Simulation summary

Crystal; System; Method; Remark; Result
single Ge atom adsorbed on a suspended 2H-MoS₂ monolayer; -; DFT-HSE06; such sites, shapes and spins missed their lab check; "spin magnetic moment per supercell, charge state -1 1 Bohr magnetons; shortest Ge–S interatomic distance at charge -1 2.37 Å; height of germanium above the surface atomic plane of the 2D layer (charge state -1) 1.89 Å; Bader (QTAIM) charge of the Ge atom, q = -1 0.46 e"
Se–Sr pair (neutral atoms, isolated); pair potential normalized to the Coulomb repulsion of the bare nuclei, lowest electronic state obtained; scalar-relativistic r2SCAN; not checked against measurements; "ratio of the interatomic potential to the unscreened nuclear Coulomb repulsion at 0.3 Å 0.133; ratio of the interatomic potential to the unscreened nuclear Coulomb repulsion at 0.35 Å 0.105; ratio of the interatomic potential to the unscreened nuclear Coulomb repulsion at 0.4 Å 0.0832; ratio of the interatomic potential to the unscreened nuclear Coulomb repulsion at 0.45 Å 0.0670; ratio of the interatomic potential to the unscreened nuclear Coulomb repulsion at 0.5 Å 0.0553; ratio of the interatomic potential to the unscreened nuclear Coulomb repulsion at 0.6 Å 0.0363"
the aqueous conversion of [Sn(C2H8N2)(H2O)2]²⁺ (distorted seesaw, singlet, ligand bound by 2 amine N) to [Sn(C2H9N2)(OH)(H2O)2]²⁺ (seesaw, singlet, ligand bound by 1 amine N, protonated at amine N); "balanced by liquid water; ligand, in any protonation state: ethylenediamine"; PBE0-D3(BJ)/SMD//B3LYP-D4 with no outer waters; not checked against measurements; standard Gibbs energy change (ΔG°, 25 °C) 11.5 kJ/mol
InI₂⁺ + I dissociation pathway of isolated InI₃⁺; -; ωB97M-V//ωB97X-D3(BJ); not checked against measurements; dissociation energy D_0 0.64 eV
tetragonal (P42/nmc) phase of HfO₂ doped with Al on 12.5% of cation sites, with 3.12% of the O sites vacant for charge compensation; epitaxial constraint: polar phase (111), biaxial strain +2%, orientation of lowest energy for this phase, 1 SQS, Hf₂₈Al₄O₆₂; DFT (LDA); "the same calculation in r2SCAN+rVV10 missed its lab check; the tetragonal cell is distorted, and is tetragonal only on average"; "mean static dielectric constant at fixed strain 27.7; strain-clamped static relative permittivity normal to the film, c axis at about 55° to the normal 27.2; minimum principal value of the static relative permittivity tensor at fixed strain 18.3; median principal value of the static relative permittivity tensor, constant strain 28.2; largest principal static εr at constant strain 36.5"
N dangling bond bonded to two Si and one Ga, close to the interface of Si₃N₄ on polar Al₀.₂₅Ga₀.₇₅N faces; 1.4 Å into the amorphous Si3N4 from interface 1, the metal face, (0001), of Al0.25Ga0.75N against Si3N4, total charge 0, reaction: N• + H2 → N-H + H; DFT-HSE06; "one path at one site in one model; the dangling bond's spin starts on another atom; an end point may not be fully relaxed; not checked against measurements"; "activation barrier in the forward direction 0.55 eV; ETS − EFS 0.54 eV; reaction energy 0.02 eV"
C interstitial at the coincidence-site-lattice interface between RuAl(110) and N-terminated TiN(111); 1 solute per 1.64 nm², 13:21 surface unit cell match, twist angle 11.3°, TiN strain 1.7% and -1.2%; RPBE; "the same calculation in r2SCAN missed its lab check; an idealized interface, with no sites tried inside the TiN"; Rice-Wang embrittlement energy per solute atom, signed negative for embrittlers and positive for cohesion enhancers, solute ending up on the TiN fracture surface -0.38 eV
gas-phase dissociation ZnEt2(SMe2)⁺ → ZnEt2⁺ + Me2S; -; ωB97M-V//ωB97X-D3(BJ); not checked against measurements; dissociation energy D_0 1.25 eV